Simulation summary

Calculations on Gd(SeO3)Cl (Pnma) with r²SCAN yield a net magnetic moment μ of 0.00 μB per atom.

With r2SCAN+U, we obtain for monoclinic MnBO3 (C2/c) a net magnetic moment μ of 0.80 μB per atom.

Calculations on monoclinic CrAuSe4 (P2/m) with r²SCAN yield a net magnetic moment μ of 0.00 μB per atom.

With r2SCAN+U, we obtain for monoclinic V4Sc2O9 (P2/c) a net magnetic moment μ of 0.00 μB per atom.

Calculations on double perovskite OsLa2LiO6 with r²SCAN yield a net magnetic moment μ of 0.00 μB per atom.

With r2SCAN+rVV10, we obtain for triclinic TcH3C2O2Cl2 (P-1) a net magnetic moment μ of 0.00 μB per atom.

Calculations on orthorhombic CrBiO3 with r2SCAN+U yield a net magnetic moment μ of 0.00 μB per atom. As measured, CrBiO3 (C2/c) has a saturation moment per atom of 0.01 μB (in a saturating field, approximate weak net moment of antiferromagnet, below 120 K).

With r²SCAN, we obtain for monoclinic Ti7P4 (C2/m) a net magnetic moment μ of 0.04 μB per atom.

With r²SCAN, we obtain for tetragonal Co2Na5S4Br (I4mm) a net magnetic moment μ of 0.00 μB per atom.

Calculations on hexagonal V2Fr3Br9 (P63/mmc) with r2SCAN+U+rVV10 yield a net magnetic moment μ of 0.29 μB per atom.

Calculations on GeMoO4 (I41md) with r2SCAN+U yield a net magnetic moment μ of 0.33 μB per atom.

Calculations on tetragonal Cu4EuP3 (P4/mmm) with r²SCAN yield a net magnetic moment μ of 0.83 μB per atom.